First-principles data

Au2Ni(001) surface in C2/m, 20.1 Å thick layer by r²SCAN (remark: doubtful) → WF 4.90 eV
RhCo3 in Pm-3m, (311) surface, 4.3 Å film by BLYP → WF 4.17 eV
Bi2O2BrI, neutral Bi-site vacancy (V_{Bi}) (site 1 of 2) in a sheet, calculated in a cell of 24 atoms by r²SCAN (remark: doubtful) → WF 7.61 eV
SnGa2Au2Sr(11-20) surface in P-3m1, 9.0 Å thick layer by r2SCAN+SOC → WF 3.78 eV
AlZnZr2(010) surface in Amm2, 8.4 Å thick layer by r2SCAN+rVV10+SOC → WF 3.40 eV
W3NbS8 in Pm, free-standing 2D crystal, 1-layer by HSE06+D3(BJ) → WF 6.02 eV
Al2Mn(010) surface in Fddd, 3.9 Å thick layer by GGA-PBEsol → WF 4.70 eV
HfGe2BiO8(100) surface in I-4m2, 6.8 Å thick layer by GGA-PBEsol → WF 6.80 eV